Calculations on WMo2CrN4 (P-6m2, hexagonal) with HSE03+SOC yield a computed band gap of 0.00 eV.

With DFT-HSE06, we obtain for a (101) film of FePt4Pd (about 11 Å thick, with Ni for the outermost Pt) a computed band gap of 0.00 eV.

With DFT-PBEsol, we obtain for ZrAuIn (F-43m, cubic) a computed band gap of 0.47 eV.

Calculations on a (110) thin film of Bi3SbS6 (roughly 8 angstroms thick, using the ordered phase's crystallographic axes, outermost sulfur atoms replaced by oxygen) with DFT-HSE06 yield a computed band gap of 1.78 eV.

Calculations on a (110) thin film of TiMo2 (about 11 Å thick, with aluminum in place of the outermost titanium) with DFT-PBEsol yield a computed band gap of 0.00 eV.

Calculations on the (010) surface of Sc6GeS5 (C2/m) (16.5 Å film) with HSE12s yield a computed band gap of 0.00 eV.

Calculations on a (100) thin film of Ti2Pd2Ag (roughly 15 angstroms thick, using the ordered phase's crystallographic axes, outermost palladium atoms replaced by nickel) with DFT-r2SCAN yield a computed band gap of 0.00 eV.

Calculations on sodium sulfhydrate (Pmc21, orthorhombic) with DFT-r2SCAN yield a computed band gap of 3.63 eV.

Calculations on MoIr3(10-10) surface (P63/mmc, hexagonal) (14.2 Å slab) with N12 yield a computed band gap of 0.00 eV.

With HISS, we obtain for the (110) surface of HoOH (F-43m) (3.7 Å film) a computed band gap of 4.75 eV.

Calculations on the (110) surface of Cu2HfS3 (C2/m) (3.6 Å film) with DFT (LDA) yield a computed band gap of 1.15 eV.

Calculations on Sc3Ag3TeSe5 (P31m) with DFT-HSE06 yield a computed band gap of 1.41 eV.

With DFT-HSE06, we obtain for LaPtAl(001) surface (Pnma, orthorhombic) (3.9 Å slab) a computed band gap of 0.00 eV.

With CAM-B3LYP, we obtain for YBi3C6N12 (R3, rhombohedral) a computed band gap of 5.86 eV.

Calculations on the (100) surface of InAl2NP2 (Imm2) (3.8 Å film) with HSE12s yield a computed band gap of 3.25 eV.

Calculations on Cu3Al (Immm, orthorhombic) with HSEsol yield a computed band gap of 0.00 eV.

Calculations on Ru2AgNi3 (Pm, monoclinic) with DFT-PBEsol yield a computed band gap of 0.00 eV.

With r2SCAN+D3(BJ), we obtain for a two-dimensional crystal of cadmium dibromide (R-3m, rhombohedral) (layer number N = 1) a computed band gap of 3.99 eV.

With DFT-HSE06, we obtain for the (001) surface of FePt2 (I4/mmm) (5.7 Å film) a computed band gap of 0.00 eV.

Calculations on a two-dimensional crystal of niobium(IV) telluride (P-6m2, hexagonal) (layer count 3) with r2SCAN+D3(BJ) yield a computed band gap of 0.00 eV. In experiments on bulk NbTe2 (phase not stated), the band gap is 0 eV (metallic, no gap).

With HISS, we obtain for Sr2IrGa2(010) surface (C2/m, monoclinic) (8.7 Å slab) a computed band gap of 0.00 eV.

Calculations on the (001) surface of Hf2NiC (Cmcm) (10.1 Å film) with vdW-DF3-opt2 yield a computed band gap of 0.00 eV.

Calculations on Sr2Ca3Pd2 (P-1, triclinic) with DFT (LDA) yield a computed band gap of 0.00 eV.

With PBEsol+DMFT, we obtain for HfNiP (P63/mmc, hexagonal) a computed band gap of 0.00 eV.